Ca2AgCu4As3 (space group No. 21), Si(As) defect (4-fold site), 1-in-9 replacement | HSE03 | average DOS within approximately ±0.4 eV of the Fermi level 0.238 states/eV per atom
Ca6Au5Cu (space group Cmmm), neutral Cu interstitial, 36-atom cell | r²SCAN+SOC | average DOS within approximately ±0.4 eV of the Fermi level 0.543 states/eV per atom
Ti3InO (space group No. 63), Ti(In)^0 defect, 30 atoms per supercell | HSE06 | average DOS within approximately ±0.4 eV of the Fermi level 0.459 states/eV per atom
Nb2W5C7 (space group P-6m2) | SCAN+rVV10 | average DOS within approximately ±0.4 eV of the Fermi level 0.339 states/eV per atom